Computed values

At the PBEsol+D3 level, CuPt-ordered Ga2AsSb shows a mean density of states in a window of roughly ±0.4 eV centred on E_F of 0.056 states/eV per atom.